First-principles data

DFT-PBEsol gives Sc8As3PTe3 in R-3m a density of states within about 0.4 eV of the Fermi level of 0.556 states/eV per atom.